Calculated properties

Calculations on the (11-20) surface of Cd2STe [R3m] (6.7 Å film) with PBE0@PBE yield an ionization potential of 6.43 eV.

Calculations on the (10-10) face of wurtzite cadmium sulphide [#186] (10.7 Å slab) with CHGNet 0.3.0+D3(BJ) (machine-learned potential) yield a surface energy of 0.41 J/m².

With MACE-MPA-0 (machine-learned potential), we obtain for Ti2Mo2CN3 [Imm2] a bulk modulus of 305 GPa.

Calculations on the (1 0 0) face of aluminum niobate (AlNbO4) [#4] (14.6 Å slab) with r2SCAN meta-GGA yield an electron affinity of 4.76 eV.

With r2SCAN meta-GGA, we obtain for Bi_Ge in A15 niobium-germanium (dopant: Bi, 25%) a lattice constant a of 5.202 Å, a mean distance from the doped site to its 12 nearest neighbours of 2.987 Å and a change in volume per atom of 3.393 %.

Calculations on BaSr4Al9 [#166] with PBE+D3 yield a density of states within about 0.4 eV of the Fermi level of 0.484 states/eV per atom.

Calculations on the (11-20) face of In5Sb4Bi [#160] (7.0 Å slab) with GGA-PBEsol (remark: doubtful: the gap is so narrow that the bands may be crossed or inverted) yield a theoretical band gap of 0.09 eV.

With r²SCAN+D3(BJ), we obtain for V_Te[0] (site 6 of 9) in BiSb5Te9 [#1] (supercell size: 30 atoms) a theoretical widest gap near the Fermi level of 0.367 eV and a theoretical gap between filled and empty levels of 0.367 eV.